DFT results

Crystal	Symmetry	System	Theory	Work function φ [eV]
(010) IrCoNiAl3 surface	#38	d_slab = 4.1 Å	PBEsol	4.9